Q: What does r2SCAN meta-GGA give for Y2HfCu6 (P6/mmm)?
A: The formation energy per atom is -0.16 eV/atom.

Q: What does MACE-MPA-0 (machine-learned potential) give for rhombohedral Ni3Mo (R-3m, rhombohedral)?
A: The formation energy per atom is 0.13 eV/atom.

Q: What does DFT (PBEsol) give for BeCuGaSe3 (Cm) (Cm order with 57% unlike pairs) (remark: doubtful: it relaxed to a cell whose proportions differ from the given one's by over 8%)?
A: The formation energy per atom is -0.52 eV/atom.

Task: estimate the DFT (PBEsol) result for rhombohedral CsS3I (R3m, rhombohedral).
Answer: formation energy per atom -0.36 eV/atom

Task: estimate the r2SCAN meta-GGA result for hexagonal NiMn6As2 (P-62m, hexagonal) (remark: doubtful: it includes the strain energy of another functional's geometry).
Answer: formation energy per atom -0.07 eV/atom

Task: estimate the r2SCAN meta-GGA result for tetragonal Co8Ta (I4/mmm, tetragonal) (remark: doubtful: it includes the strain energy of another functional's geometry).
Answer: formation energy per atom 0.02 eV/atom

Q: What does DFT (PBEsol) give for tetragonal LuTlRb2Cl6 (P4/mmm, tetragonal)?
A: The formation energy per atom is -1.78 eV/atom.

Task: estimate the MACE-MPA-0 (machine-learned potential) result for trigonal AlAu6La2 (P-3m1, trigonal).
Answer: formation energy per atom -0.70 eV/atom